Computed values

With RS-DDH+SOC, we obtain for Ag2ScF5 [Immm] (at 6 GPa) a calculated band gap of 5.05 eV.